Computed values

ThSbSe [P4/nmm]
functional: linear response in PBEsol
electron-phonon interaction constant λ: 0.28

orthorhombic Ga2AsSeCl [Pmn2_1, No. 31]
functional: rev-vdW-DF2
net magnetic moment μ: 0.00 μ_B/atom